W3V2N5 (space group Cm, #8) / vdW-DF3-opt1 / density of states within about 0.4 eV of the Fermi level: 0.515 states/eV per atom